WCoPt6 in Fmmm / PET-OMat-S (machine-learned potential) / bulk modulus: 246 GPa
Nb$_2$HfN in P4/nmm, No. 129 / DFT (r2SCAN) / bulk modulus: 205 GPa
ordered Zn$_{0.6}$Hg$_{0.4}$S$_{0.2}$Te$_{0.8}$ in R3m, No. 160 / Stillinger-Weber (force field) / bulk modulus: 52 GPa
ordered Zn$_{0.5}$Hg$_{0.5}$S$_{0.25}$Se$_{0.5}$Te$_{0.25}$ in Amm2, No. 38 / MACE-MPA-0 (machine-learned potential) / bulk modulus: 44 GPa
BiCo$_3$ in I4/mmm, No. 139 / PET-OMat-S (machine-learned potential) / bulk modulus: 133 GPa
In3Ag2Co2Sb3 in P3m1 / DFT (PBEsol) / bulk modulus: 82 GPa
Pt$_3$Cu$_3$Rh$_2$ in C222, No. 21 / PET-OMAD-S (machine-learned potential) / bulk modulus: 230 GPa
Ga$_4$CoMn$_3$ in P4/mmm, No. 123 / MACE-MPA-0 (machine-learned potential) / bulk modulus: 123 GPa
YIn3AlN5 in R3m / DFT (PBEsol) / bulk modulus: 137 GPa
AlHg$_2$La in Fm-3m, No. 225 / DFT (r2SCAN) / bulk modulus: 65 GPa
AuPd4 in R-3m / PET-OMat-S (machine-learned potential) / bulk modulus: 156 GPa
SnSiO4 in Cmmm / DFT (r2SCAN) / bulk modulus: 260 GPa
HgSn$_4$PbSe$_6$ in P2/m, No. 10 / PET-OMat-S (machine-learned potential) / bulk modulus: 46 GPa
Co$_8$Ge in I4/mmm, No. 139 / PET-OMat-S (machine-learned potential) / bulk modulus: 165 GPa
V4Pd5Pt3 in C2 / PET-OMat-S (machine-learned potential) / bulk modulus: 199 GPa
FeMoV$_2$ in Fm-3m, No. 225 / BLYP / bulk modulus: 207 GPa